Simulation summary

[r²SCAN] Al impurity at the Sigma 11 (332) symmetric tilt boundary about [11̄0] in fcc Cu, optimal segregation site, A = 1.20 nm² per solute atom: shortest Al-Cu distance from the solute = 2.52 Å, Bader charge of the Al solute = 1.53 e, Voronoi volume of the Al solute = 13.2 Å³